At the r2SCAN+rVV10 level, a surface O atom (bonded to H and 2 Zn; 0.2 Å above the adsorbate-free surface's top heavy atom) beside intact adsorbed SiMe2(NMe2)2 on hydroxyl-terminated wurtzite ZnO(0001) with bridging OH at a surface density of 5.6 nm⁻² (coverage 0.92 per nm²) (remark: the slab has an unscreened polarization field; a bond of the surface opens) shows a bond length O-H of 0.96 Å, a shortest bond length O-Zn of 1.99 Å and a longest bond length O-Zn of 2.11 Å. At the r2SCAN+rVV10 on rev-vdW-DF2 geometries level, an ordered monolayer of the sulfonic acid C6H6O3S (R-SO3H → RSO3* + ½ H2, R = phenyl) on bare Cu(100) (3.94 molecules per nm², 2 per cell) (remark: not checked against measurements) shows a reaction energy per molecule (from the uncoated surface and the gas, negative if favourable) of -2.03 eV and a work function of the uncoated surface of 4.66 eV. At the HSE06 level, the Se_Si-Clᵢ complex in Si-I (in its lowest form at each charge) shows a change in formation energy at a hydrostatic volume change of -1.5% (charge 0) of 194 meV, a change in formation energy at a hydrostatic volume change of +1.5% (charge 0) of -192 meV and a change in formation energy at -1% strain under uniaxial stress along [110] in the most favourable orientation (charge 0) of -30 meV. At the LAK on r2SCAN geometries level, a Ga atom (bonded to 4 O; 3.38 Å from the defect) at an O vacancy holding two H (charge +2; as one H on metal and a hydroxyl; the missing O was bonded to 2 In and 2 Ga; nearest metals Ga at 1.9 Å, Ga at 2.4 Å, In at 2.5 Å, In at 3.0 Å and In at 3.4 Å) in a-InGaZnO (In:Ga:Zn = 2:3:1) (remark: such values missed their lab check; a learned potential made the glass; the sign means little, as η is near 1) shows a quadrupole coupling C_Q of ⁷¹Ga of -19.6 MHz. At the HSE06 level, the Cl_O-Zn_Al complex in alpha-Al₂O₃ [R3̄c] (charge +1, spin 1/2, about C1 symmetry, nucleus: O with 4 Al at 1.88 to 2.05 Å, 2.39 Å from the atom with the most spin) shows a principal ¹⁷O hyperfine value (smallest in size) of 2.31 MHz, a principal ¹⁷O hyperfine value (middle in size) of 2.46 MHz, a principal ¹⁷O hyperfine value (largest in size) of -91.2 MHz and a core-polarization part of the isotropic ¹⁷O hyperfine coupling of 26.0 MHz. At the ωB97M-V//ωB97X-D3(BJ) level, the gas-phase reaction MoCl5 + SiH3OH → Mo(OSiH3)Cl4 + HCl (second reactant: a molecular model of a lone silanol, in its smallest model; surface modeled: silica) (remark: not checked against measurements) shows an activation enthalpy at 298 K (from separated reactants, doublet path) of 5.7 kJ/mol. According to LC-ωPBE-D3(BJ)/SMD//B3LYP-D4, the aqueous cleavage of the Ge-O bond of Ge(GeH3)3-OH (a cluster model of germanium) by acid hydrolysis with H3O⁺ (3 further explicit waters, etchant at 1 mol/L, associative path) (remark: this method missed its lab check; the vibrations don't confirm a saddle) has a Gibbs energy barrier at 25 °C (largest rise from the reactants or any minimum reached first) of 31.5 kJ/mol and a log10 of the Eyring rate per bond in s⁻¹ (25 °C, 1 mol/L of etchant) of 7.3. According to PBEsol on HSE06 geometries, the W_In defect in monoclinic InGaZnO₄ [P2/m] (Ga and Zn ordered in rows, charge +2, spin 1/2, on the In site with 6 O at a mean 2.19 Å, about Ci symmetry, nucleus: W with 6 O at 1.92 to 2.04 Å, part of the defect and with the most spin) (remark: transition-metal guests' couplings missed their lab check; sensitive to the k-mesh; much of the isotropic part may be the PAW potential's error; the PAW potential made test molecules' isotropic parts too large; the orbital term is left out, and may be large; the isotropic part lacks core polarization) has an isotropic ¹⁸³W hyperfine coupling a of -0.29 MHz. At the HSE06 on r2SCAN geometries level, an O atom (bonded to 4 In; 3.16 Å from the defect) at interstitial H (charge -1; as H on metal; nearest metals In at 1.8 Å, In at 2.0 Å, Zn at 2.5 Å, Zn at 2.7 Å and In at 2.9 Å) in amorphous In-Ga-Zn oxide (In:Ga:Zn = 5:1:3) (remark: such values missed their lab check; a learned potential made the glass; usually not the lowest form at this charge) shows a quadrupole coupling C_Q of ¹⁷O of -1.51 MHz. According to HSE06, a defect pair of magnesium replacing silicon and vanadium replacing silicon in 4H-SiC (4H polytype, charge -2, spin 1/2, on the quasi-cubic site of Si and the quasi-cubic site of Si, about C1 symmetry, nucleus: Si with 4 C at 1.86 to 1.89 Å, 3.07 Å from the atom with the most spin, mean of 2 alike) (remark: the isotropic part lacks core polarization) has a principal ²⁹Si hyperfine value (smallest in size) of -29.9 MHz, a principal ²⁹Si hyperfine value (middle in size) of -30.3 MHz and a principal ²⁹Si hyperfine value (largest in size) of -35.0 MHz. According to rev-vdW-DF2, H₂O on ruthenium(101̄5) with a Me-amd precoverage of 2.4 per nm² (1.69 nm² cell, Me-amd: N,N'-dimethylacetamidinate) has a net Bader charge on the adsorbate of -0.04 e, a work function change on adsorption of 0.07 eV and a highest harmonic wavenumber of the adsorbate of 3386 cm-1. According to harmonic transition-state theory on rev-vdW-DF2, PH* dissociation to H* and P* on the Pt(111) surface (remark: this method missed its lab check on barriers; the saddle is mainly another motion than the bond's breaking) has a log10 of the forward rate constant in s⁻¹ (200 °C) of 8.2, a log10 of the forward rate constant in s⁻¹ (300 °C) of 9.1, a log10 of the forward rate constant in s⁻¹ (400 °C) of 9.7 and a log10 of the backward rate constant in s⁻¹ (300 °C, per site at unit coverages) of 4.1. At the HSE06 on r2SCAN geometries level, an In atom (bonded to 6 O at 2.12 to 2.42 Å) in amorphous In-Zn-O with In:Zn = 2:1 (defect-free, quenched sample 8) (remark: such values missed their lab check, which had only other elements; a learned potential made the glass) shows a quadrupole coupling C_Q of ¹¹⁵In of 117 MHz. At the PBEsol on rescaled r2SCAN geometries level, an unsupported 2.97-nm-thick nanosheet with (110) faces, made of cubic OsAl [Pm3̄m] (14 atomic layers, 300 K, current along [001]) (remark: not checked against measurements) shows a ballistic conductance per width (Fermi level shifted by -0.2 eV) of 45.1 G₀/nm, a ballistic conductance per width (Fermi level shifted by -0.1 eV) of 44.8 G₀/nm, a ballistic conductance per width (Fermi level shifted by +0.1 eV) of 43.2 G₀/nm and a ballistic conductance per width (Fermi level shifted by +0.2 eV) of 39.2 G₀/nm. At the r2SCAN ΔSCF level, an O atom (neighbours Ga at 1.86 Å (which has 5 O), Ga at 1.88 Å (4 O), Ga at 2.01 Å (4 O); 2.1 Å from the defect) at an O vacancy (charge +2; the missing O was bonded to 3 Ga; nearest metals Ga at 1.9 Å, Ga at 2.2 Å, Ga at 2.9 Å, Ga at 3.0 Å and Ga at 3.2 Å) in amorphous form of Ga₂O₃ (remark: not checked against measurements; a learned potential made the glass; includes a lasting rearrangement of the glass; without the cell's charged background, about 0.2 eV higher per unit of positive charge) shows a core-level O 1s binding-energy shift (relative to its element's mean in the defect-free film) of 0.64 eV. According to r2SCAN with HSE06 band edges, the Pdᵢ defect in hafnon (HfSiO₄) (remark: a lower state may be missing; less sure for a partly filled d or f shell; the host's gap may be too narrow) has a transition level above valence band (+2/+1) of 2.35 eV, a transition level below conduction band (+2/+1) of 4.90 eV, a transition level above valence band (+1/0) of 3.44 eV, a transition level below conduction band (+1/0) of 3.81 eV, a transition level above valence band (0/-2) of 5.54 eV and a transition level below conduction band (0/-2) of 1.71 eV. At the r2SCAN+rVV10 level, a single Fe adatom on Ag(100) shows a distance to the nearest Ag atom (at its lowest site) of 2.60 Å, a height above the clean surface's outermost atom (at its lowest site) of 1.55 Å, a Bader charge (at its lowest site) of 0.37 e and a magnitude of its Hirshfeld spin moment (at its lowest site) of 3.41 μB. At the r2SCAN level, O vacancy with added F near the amorphous HfO₂/amorphous InGa₃Zn₂O₈ interface (2.5 Å into the amorphous InGa3Zn2O8 from interface 1) (remark: one site in one model; includes a wider rearrangement of the stack; a lower structure may be missing; not checked against measurements) shows a binding energy (positive if bound) relative to interstitial F 5.4 Å into the amorphous InGa3Zn2O8 (Fermi level at the VBM of amorphous InGa3Zn2O8) of 1.61 eV. According to HSE06 on r2SCAN+rVV10 geometries, zinc blende GaN with Zn on 25% of the cation sites and Mo on 8.33% of the cation sites (stress-free, one quasi-random Ga32Zn12Mo4N48 cell) (remark: not checked against measurements; an electronic state is unsure; a structure has almost no gap, so the k-mesh may be too coarse) has an energy relative to the wurtzite phase of -31.1 meV per formula unit. At the r2SCAN+rVV10 level, the band of the rock of NH2 bonded to Si (one mode per cell) at the reacting site after the step N-H* + N-HfCl3* → (N)2HfCl2* + HCl (earlier: HfCl4 binds at N-H and loses Cl as HCl) on β-phase Si₃N₄ (0001) surface with areal densities of 6.0 NH₂/nm² and 6.0 NH/nm² (1.5 nm² cell) (remark: such values missed their lab check in r2SCAN+rVV10; the product may have lower forms) shows a harmonic wavenumber of 844 cm-1 and a harmonic wavenumber with D in place of H of 695 cm-1. According to ωB97M-V/SMD//B3LYP-D4, H₂O + Si(OH)₃(Si(SiH₃)₃) → Si(OH)₄ + SiH(SiH₃)₃ (in water) (undissociated molecules at 1 mol/L in pure water, no explicit solvent) (remark: checked against only a few measurements) has a Gibbs energy of reaction at 25 °C of -113.2 kJ/mol and an electronic energy of reaction of -92.7 kJ/mol. According to rev-vdW-DF2 with HSE06 band edges, the Moᵢ defect in cubic Al₈SbAs₇ [F4̄3m] (an ordered alloy, with the pure elements as reservoirs) (remark: a lower state may be missing; not checked against measurements) has a formation energy with Fermi level in mid gap of 2.84 eV and a most stable charge with Fermi level in mid gap of 1 e. At the PBEsol on HSE06 geometries level, the La_Zr-La_Zr complex in zircon-type ZrSiO₄ (charge -1, spin 1/2, about Cs symmetry, nucleus: Zr with 8 O at 2.08 to 2.32 Å, 4.53 Å from the atom with the most spin) (remark: the isotropic part is numerically unsure by about 3 MHz; the isotropic part lacks core polarization) shows an isotropic ⁹¹Zr hyperfine coupling a of -0.53 MHz. At the rev-vdW-DF2 level, the band of the O-H stretch of OH bonded to Si (one mode per cell) at the reacting site before the step Ga-O-H* + HfCl4 → Ga-O-HfCl3* + HCl (earlier: GaMe3 binds at O-H and loses Me as CH4, then H2O replaces the grafted group's Me with OH, releasing CH4 (twice)) on α-cristobalite SiO₂(101) surface with 4.9 single silanol groups per nm² (1.6 nm² cell) shows a mean length of the stretching bonds of 0.974 Å. At the rev-vdW-DF2 level, the reaction Rh(CH2CHCHCH2)(Cp)* → Rh(CH2CHCHCH2)* + (Cp)* on Rh(111) precovered with 10.2 O per nm² (1.57 nm² cell) (remark: this method missed its lab check on clean surfaces' barriers; an adsorbate's ring lies on the surface, and has nearly left its metal; the saddle has no imaginary mode on a rigid slab) shows an activation barrier from the adsorbed reactant of 0.20 eV. At the r2SCAN level, cubic ZrN [Fm3̄m] (in biaxial tension in (100), equal strains in the plane, free along its normal) (remark: not checked against measurements; in r2SCAN an instability sets in before the peak) shows an ideal biaxial strength (first peak of the true stress) of 35.0 GPa, an engineering biaxial strain at the peak stress of 14 % and a ratio of the ideal strength to the biaxial modulus of 0.058. According to LDA, perovskite-type BaTiO₃ in which neodymium replaces 2 of the barium atoms and aluminum replaces 2 of the titanium atoms in 8 formula units (one quasi-random cell, stress-free, space group Cm, pseudocubic axes a ≤ b ≤ c) (remark: not checked against measurements; includes local shifts around the defects) has a mean polar displacement of Ti along a of 0.008 Å, a mean polar displacement of Ti along b of 0.034 Å and a mean polar displacement of Ti along c of 0.034 Å. At the r2SCAN with HSE06 band edges level, the Ba_Y defect in trigonal YOF (in the growth that favours it most, with chemical potentials relative to the elements of -5.53 eV for Ba and -8.04 eV for Y) (remark: not checked against measurements) shows a formation energy with Fermi level at valence band top (charge +1) of 1.86 eV, a formation energy with Fermi level at valence band top (charge -1) of 4.37 eV and a formation energy with Fermi level in mid gap of 1.05 eV. At the ωB97X-D3(BJ) level, a reaction intermediate of Zr(CH₃)F₃ + Al(CH₃)₃ → Zr(CH₃)₂F₂ + Al(CH₃)₂F (ligand exchange, gas phase) (singlet, with both the old and the new bonds, off the path) shows a Zr-F distance (bond that the reaction breaks) of 2.20 Å, a Zr-F Mayer bond order (bond that the reaction breaks) of 0.33, a Al-C distance (bond that the reaction breaks) of 2.05 Å, a Al-C Mayer bond order (bond that the reaction breaks) of 0.78, a Zr-C distance (bond that the reaction forms) of 2.55 Å and a Zr-C Mayer bond order (bond that the reaction forms) of 0.37. At the rev-vdW-DF2 level, HCO adsorbed on Mo(110) precovered with 2.9 (CH3)3CN per nm² (1.75 nm² cell) shows a net Bader charge on the adsorbate of -1.19 e, a work function change on adsorption of 0.08 eV and a highest harmonic wavenumber of the adsorbate of 2937 cm-1. According to PBE0-D3(BJ)/SMD//B3LYP-D4, Si-Br bond cleavage in Si(SiH₃)₃-Br (cluster model of halogen-etched Si) by aqueous OH⁻ (6 further explicit waters, etchant at 1 mol/L, direct path with no adduct) (remark: this method missed its lab check; rough, as its top isn't a saddle) has a Gibbs energy barrier at 25 °C (largest rise from the reactants or any minimum reached first) of 33.6 kJ/mol and a log10 of the Eyring rate per bond in s⁻¹ (25 °C, 1 mol/L of etchant) of 6.9. According to r2SCAN, layered hexagonal (held flat) GaN with Ca on 16.7% of the cation sites and Hf on 16.7% of the cation sites (clamped to the wurtzite phase's (0001) plane at 0% biaxial strain, one quasi-random Ga32Ca8Hf8N48 cell) (remark: not checked against measurements) has an energy relative to the wurtzite film of 334.0 meV per formula unit.